We ran a dielectric-dependent hybrid + SOC on β-Al1.5Ga0.5O3/β-Al0.75Ga1.25O3 on β-Al0.5Ga1.5O3(−201) (remark: this method failed a lab check: barrier for holes) and found that its VBO (β-Al₁.₅Ga₀.₅O₃ relative to β-Al₀.₇₅Ga₁.₂₅O₃) is -0.262 eV.